| Compound | System | Functional | Remark | Segregation energy from a substitutional site in bulk NiAl (negative if bound) [eV] |
|---|---|---|---|---|
| Mo-for-Ni substitution at the Σ5 (310)[001] symmetric tilt grain boundary in NiAl of CsCl type | substituting on the most compressed Ni site, one solute atom per 0.78 nm² | r2SCAN | not checked against measurements | -0.18 |